DFT results

Calculations on the Ca_Si defect in 4H-silicon carbide (4H polytype, quasi-cubic (k) Si site, charge +1, 3 unpaired electrons, no free-carrier scattering, 1e20 defects/cm³) with HSE06 (partly with r2SCAN force constants) + T-matrix and Boltzmann transport (remark: the same calculation in r2SCAN missed its lab check on dopants that give free carriers; the defect's scattering is probably a little low; leaves out scattering by the defect's spin or reorientation; from a small supercell, whose images affect the defect strongly) yield an avg. phonon-defect scattering rate (ΔIFC only, f = 2 THz) of 1.4 ns⁻¹, an avg. phonon-defect scattering rate (ΔIFC only, f = 3 THz) of 12 ns⁻¹, an avg. phonon-defect scattering rate (ΔIFC only, f = 4 THz) of 180 ns⁻¹, an avg. phonon-defect scattering rate (ΔIFC only, f = 6 THz) of 150 ns⁻¹, an avg. phonon-defect scattering rate (ΔIFC only, f = 8 THz) of 100 ns⁻¹ and an avg. phonon-defect scattering rate (ΔIFC only, f = 12 THz) of 97 ns⁻¹.